formula, space group, method, result, experimental value
InP4N7, Pmn21, r2SCAN, na 2.245; n (E ∥ b) 2.206; refractive index for light polarized along the c axis 2.192, -
Ag2 B2 S3 Se1, C2, r2SCAN, "index of refraction (polarization at polar angle 81° from z, azimuth 0° from x) 2.614; n (E ∥ b) 2.724; index of refraction (polarization at polar angle 9° from z, azimuth 180° from x) 2.832", -
F4 Ge2 O1, Cc, r2SCAN, "index of refraction (polarization at polar angle 31° from z, azimuth 0° from x) 1.525; index of refraction (polarization at polar angle 59° from z, azimuth 180° from x) 1.551; n (E ∥ b) 1.568", -
ZnAl2SeS3, P1, r2SCAN, "index of refraction (polarization at polar angle 72° from z, azimuth −135° from x) 2.219; index of refraction (polarization at polar angle 23° from z, azimuth 2° from x) 2.226; index of refraction (polarization at polar angle 75° from z, azimuth 130° from x) 2.235", -
Ag1 Bi1 Mo2 O8, I-4, r2SCAN, ordinary refractive index 2.383; refractive index for light polarized along the c axis 2.275, -
ordered Sn0.25Ge0.75Se, Pm, r2SCAN, "index of refraction (polarization at polar angle 53° from z, azimuth 180° from x) 3.573; index of refraction (polarization at polar angle 37° from z, azimuth 0° from x) 3.670; n (E ∥ b) 3.788", -
B3 H12 Li2 Rb1, P6_222, r2SCAN, ordinary refractive index 1.551; refractive index for light polarized along the c axis 1.548, -
Ca5 F22 Zr3, P2_12_12, r2SCAN, na 1.589; n (E ∥ b) 1.567; refractive index for light polarized along the c axis 1.557, -
In1 S5 Sb1 Sr2, Cmc2_1, r2SCAN, na 2.775; n (E ∥ b) 2.484; refractive index for light polarized along the c axis 2.515, -
copper aluminum ditelluride, Pm, r2SCAN, "index of refraction (polarization at polar angle 8° from z, azimuth 0° from x) 2.578; n (E ∥ b) 2.848; index of refraction (polarization at polar angle 82° from z, azimuth 180° from x) 2.869", "CuAlTe2 (chalcopyrite, I-42d): refractive index = 3.3"
As1 Na1 Sr1, P-62m, r2SCAN, ordinary refractive index 2.701; refractive index for light polarized along the c axis 2.693, -
silver dicyanamide, P3_121, r2SCAN, ordinary refractive index 1.723; refractive index for light polarized along the c axis 2.364, -
HfZr3O8, I-42m, r2SCAN, ordinary refractive index 2.274; refractive index for light polarized along the c axis 2.148, -
Ag1 In1 Sn1 Te4, I-4, r2SCAN, ordinary refractive index 3.247; refractive index for light polarized along the c axis 3.276, -
magnesium indium telluride, I-4, r2SCAN, ordinary refractive index 2.734; refractive index for light polarized along the c axis 2.765, -
ordered Mg0.5Hg0.5Se, Cm, r2SCAN, "index of refraction (polarization at polar angle 31° from z, azimuth 0° from x) 2.539; index of refraction (polarization at polar angle 59° from z, azimuth 180° from x) 2.558; n (E ∥ b) 2.642", -
Ge1 In2 Li2 S6, Cc, r2SCAN, "n (E ∥ b) 2.113; index of refraction (polarization at polar angle 55° from z, azimuth 0° from x) 2.191; index of refraction (polarization at polar angle 35° from z, azimuth 180° from x) 2.259", -
barium nitridoborate, P2_12_12_1, r2SCAN, na 2.021; n (E ∥ b) 2.128; refractive index for light polarized along the c axis 1.994, -
CaAlSiH, P3m1, r2SCAN, ordinary refractive index 3.572; refractive index for light polarized along the c axis 3.288, -
Ag1 As1 Mg1 O4, I-4, r2SCAN, ordinary refractive index 1.688; refractive index for light polarized along the c axis 1.699, -
Au2 Ca1 Ge1 S2 Se2, C2, r2SCAN, "n (E ∥ b) 2.450; index of refraction (polarization at polar angle 57° from z, azimuth 0° from x) 2.537; index of refraction (polarization at polar angle 33° from z, azimuth 180° from x) 2.760", -
NbO2F, Cc, r2SCAN, "n (E ∥ b) 1.875; refractive index for light polarized along the c axis 2.084; index of refraction (polarization at polar angle 54° from z, azimuth 0° from x) 2.217", -
ordered Ga0.5Al0.5Sb, I-42d, r2SCAN and r2SCAN+rVV10, ordinary refractive index 3.497; refractive index for light polarized along the c axis 3.481, -
Mo1 Se1 Te1, R3m, r2SCAN and r2SCAN+rVV10, ordinary refractive index 4.236; refractive index for light polarized along the c axis 2.801, -